Formula, Space group, Case, observed, Theory, Remark, Enthalpy of formation [eV per atom]
MnTi2HfO6, R3, -, -, PBEsol, doubtful, -2.72
Al2TeSe, R3m, -, -, r2SCAN+rVV10, doubtful: it includes the strain energy of another functional's geometry, -0.59
TaMoN₂, "P3̄m1, trigonal", -, -, r2SCAN+D3(BJ)-ATM+SOC, doubtful: it includes the strain energy of another functional's geometry, -0.84
La₂Ni₁₂As₇, "P6̄, hexagonal", -, -, PBE, -, -0.53
BaCdMoWO₈, "I4̄, tetragonal", -, -, BLYP, -, -2.34
EuPdSi, "P2₁3, cubic", -, -, PBE+U, -, -0.76
Ni₃PO₄F₃, "R3, rhombohedral", -, -, PBE+U, -, -2.01
Hf₃Mo₂Ga₃, "P6₃/mcm, hexagonal", -, -, LDA, -, -0.47
In4B4As3Bi5, Pmm2, -, -, PBE+D3, -, 0.46
CdPbSSe, "R3m, rhombohedral", -, -, AM05, -, -0.54
CoIr3Si4, Pm, -, -, PBEsol, -, -0.70
Rb4ZnPAs, R3m, -, -, r2SCAN, -, -0.53
ordered Si₀.₅Sn₀.₅, "I4̄m2, tetragonal", -, -, PBEsol, -, 0.27
ScWSiGe, Pmc21, -, -, PBEsol, -, -0.30
ordered Zr₀.₂₅Hf₀.₇₅O₂, "P2/m, monoclinic", -, -, PBEsol, -, -3.60
WSe₃, "P6/mmm, hexagonal", -, -, TPSS, doubtful: it includes the strain energy of another functional's geometry, 0.20
CaZnO₂, "R3m, rhombohedral", -, -, PBEsol, -, -2.09
Ge₃C, "P4̄m2, tetragonal", -, -, PBEsol, -, 0.53
Zr3CN2, C2/m, C2/m order with 56% unlike pairs, -, r2SCAN, -, -1.73
AlIn₃PAs₃, "Amm2, orthorhombic", -, -, SevenNet-l3i5 (machine-learned potential), -, -0.30
LaYTa₂O₈, "C2, monoclinic", -, -, PBEsol, -, -3.32
hexagonal GeSb₄Te₇, "P3̄m1, trigonal", -, "formation enthalpy = -135.32 kJ/mol (layered tetradymite-like, 298 K, silver-saturated, extrapolated from 455-505 K, EMF of galvanic cells)", rev-vdW-DF2, -, -0.13
auricupride (AuCu₃), -, -, formation enthalpy = -26.8 kJ/mol (L12), PBEsol, -, -0.02
PtPdNi2Si4, Pm, -, -, PBE, -, -0.53
Ni₂InSn, "Fm3̄m, cubic", -, -, PBE, -, -0.06
Nb3Zr2N5, R-3m, -, -, PBE, -, -1.31
BiTaC₂, "P3m1, trigonal", -, -, MACE-MPA-0 (machine-learned potential), doubtful: it includes the strain energy of another functional's geometry, 0.70
Pt₂LiZn, "P4/mmm, tetragonal", -, -, PBE, -, -0.55
Li2Co3Ni3C2, P-4m2, -, -, PET-OMat-S (machine-learned potential), -, -0.03
Zn₃SSeTe, "P3m1, trigonal", -, -, PET-OMat-S+D3(BJ) (machine-learned potential), -, -0.59
AlN, -, -, "formation enthalpy = -318 kJ/mol (hexagonal, 298 K)", PBE, -, -1.37
Sn₂Sb₂Te₅, "R3m, rhombohedral", -, -, r2SCAN+rVV10, -, -0.18